Task: estimate the HSE06 result for osmium on the titanium site in antiferrodistortive strontium titanium trioxide (charge 0, spin 1, about C1 symmetry, nucleus: Ti with 6 O at 1.89 to 2.02 Å, 3.94 Å from the atom with the most spin) (remark: hardly checked against measurements for such a metal; some of the distortion may be the host's own).
Answer: ⁴⁷Ti principal hyperfine coupling constant (smallest in magnitude) 0.92 MHz, principal value of A(⁴⁷Ti) with the second-largest magnitude 1.11 MHz, principal titanium-47 hyperfine parameter of greatest magnitude 1.16 MHz and core correction A_1c to the isotropic ⁴⁷Ti HFCC 0.41 MHz